First-principles data

Cu2GeS2Se [No. 44], +1% equibiaxial strain in (001), other strain components zero
functional: HISS
strain energy: 1.919 meV atom⁻¹
average in-plane stress (tensile positive): 1.554 GPa

MgCu2In2S5 [No. 8], +1.5% isotropic strain within the (010) plane
functional: PET-OMAD-S+D3(BJ) (machine-learned potential)
strain energy: 3.251 meV atom⁻¹
average in-plane stress (tensile positive): 1.698 GPa

orthorhombic ZrMo2O8, uniaxial strain ε = +1% along [001]
functional: PET-MAD-S 1.6 (machine-learned potential)
strain energy: 0.460 meV atom⁻¹
applied uniaxial stress (σ > 0 for tension): 0.820 GPa

ordered MgS0.6Se0.4 [No. 8], +2.4% isotropic strain within the (001) plane
functional: DFT-r2SCAN
strain energy: 5.639 meV atom⁻¹
average in-plane stress (tensile positive): 1.546 GPa

3R-AgInO2, uniaxial strain ε = -1.2% along [1-100]
functional: DFT (LDA)
strain energy: 0.816 meV atom⁻¹
applied uniaxial stress (σ > 0 for tension): -1.523 GPa

Nb5Ga [No. 10], uniaxial strain ε = +1.5% along [100]
functional: MACE-MPA-0 (machine-learned potential)
strain energy: 1.380 meV atom⁻¹
applied uniaxial stress (σ > 0 for tension): 1.699 GPa

Li3NbS3Te [No. 160], -1% isotropic strain within the (0001) plane
functional: PET-OMat-S (machine-learned potential)
strain energy: 0.281 meV atom⁻¹
average in-plane stress (tensile positive): -0.149 GPa

In2GaTe3 [No. 164], +2% isotropic strain within the (0001) plane
functional: DFT-PBEsol
remark: doubtful
strain energy: 3.449 meV atom⁻¹

LiO [No. 136], +1.6% strain along the [100] axis, no transverse cell relaxation
functional: DFT-PBEsol
strain energy: 0.387 meV atom⁻¹
applied uniaxial stress (σ > 0 for tension): 0.813 GPa

ordered Sn0.25Si0.75 [No. 59], -2.25% isotropic strain within the (010) plane
functional: DFT-r2SCAN
strain energy: 13.08 meV atom⁻¹
average in-plane stress (tensile positive): -4.046 GPa

LiNbO3-type MgTiO3, -1.5% strain along the [0001] axis, no transverse cell relaxation
functional: DFT-r2SCAN
strain energy: 2.362 meV atom⁻¹
applied uniaxial stress (σ > 0 for tension): -4.467 GPa

Bi12SnO20 [No. 197], uniaxial strain ε = -3.6% along [111]
functional: DFT-PBEsol
strain energy: 4.552 meV atom⁻¹
applied uniaxial stress (σ > 0 for tension): -2.468 GPa

monoclinic Cu2SiS3, +1.5% isotropic strain within the (001) plane
functional: DFT-PBEsol
strain energy: 4.273 meV atom⁻¹
average in-plane stress (tensile positive): 2.644 GPa

monoclinic Ga2O3, -1.5% isotropic strain within the (001) plane
functional: PET-OMAD-S (machine-learned potential)
strain energy: 4.521 meV atom⁻¹
average in-plane stress (tensile positive): -4.626 GPa

PbCdSn2Se4 [No. 12], +1.5% isotropic strain within the (010) plane
functional: DFT-r2SCAN
strain energy: 3.033 meV atom⁻¹
average in-plane stress (tensile positive): 1.157 GPa

GeSiO4 [Cmmm], +1.5% shear strain between [001] and [100]
functional: PET-OMat-S+D3(BJ) (machine-learned potential)
strain energy: 1.301 meV atom⁻¹
σ_shear: 3.173 GPa

SiC [No. 12], -3.6% strain along the [100] axis, no transverse cell relaxation
functional: PBE0
strain energy: 21.31 meV atom⁻¹
applied uniaxial stress (σ > 0 for tension): -18.07 GPa

Ag3TiF7 [No. 160], uniaxial strain ε = -2% along [11-20]
functional: DFT-r2SCAN
strain energy: 0.837 meV atom⁻¹
applied uniaxial stress (σ > 0 for tension): -1.044 GPa

hexagonal perovskite Ba5Ta4O15, uniaxial strain ε = +1.6% along [1-100]
functional: DFT-r2SCAN
strain energy: 2.232 meV atom⁻¹
applied uniaxial stress (σ > 0 for tension): 3.052 GPa

AgAlSnS4 [No. 82], +0.8% isotropic strain within the (001) plane
functional: DFT-r2SCAN
strain energy: 0.286 meV atom⁻¹
average in-plane stress (tensile positive): 0.236 GPa

ordered Ta0.5Nb0.5SiC2 [No. 156], -4.5% isotropic strain within the (10-10) plane
functional: PET-OMat-S (machine-learned potential)
strain energy: 63.00 meV atom⁻¹
average in-plane stress (tensile positive): -18.60 GPa

chalcopyrite AgInTe2, +2.25% strain along the [110] axis, no transverse cell relaxation
functional: r2SCAN+rVV10
strain energy: 3.428 meV atom⁻¹
applied uniaxial stress (σ > 0 for tension): 1.439 GPa

ordered Si0.5Ge0.5 [No. 186], +1% equibiaxial strain in (10-10), other strain components zero
functional: DFT-r2SCAN
strain energy: 2.805 meV atom⁻¹
average in-plane stress (tensile positive): 2.066 GPa

SrAl2C2 [No. 164], +2.4% isotropic strain within the (0001) plane
functional: rSCAN
strain energy: 14.27 meV atom⁻¹
average in-plane stress (tensile positive): 6.513 GPa